* Hf-Ti-In compound HfTiIn (space group P4/nmm, #129), fixed HfZrIn cell: rMS-RPBEl theoretical Eg 0.00 eV